{"formula": "monoclinic HfO2", "sg": "P21/c", "case": "Cu substituting for Hf, 25% Cu", "xc": "DFT (PBEsol)", "net spin magnetic moment per cell [Bohr magnetons]": 1, "largest on-site spin moment [Bohr magnetons]": 0.344}
{"formula": "Bi2Sb2S3Te3", "case": "Hf_Sb center (site 1 of 2) in a sheet, 1 out of 4", "xc": "PW91", "remark": "doubtful", "net spin magnetic moment per cell [Bohr magnetons]": 0.305, "largest on-site spin moment [Bohr magnetons]": 0.039}
{"formula": "BaSrCuO2Br", "sg": "R3m, No. 160", "case": "K_Ba center, 1 out of 4", "xc": "DFT-LDA", "remark": "doubtful", "net spin magnetic moment per cell [Bohr magnetons]": 1}
{"formula": "Be5O4S", "sg": "R3m, No. 160", "case": "neutral V_Be center (site 4 of 5), supercell size: 40 atoms", "xc": "DFT (PBEsol)", "remark": "doubtful: the moment doesn't fit the electron count, so bands are partly filled on this k-mesh", "net spin magnetic moment per cell [Bohr magnetons]": 0.502, "largest on-site spin moment [Bohr magnetons]": 0.085}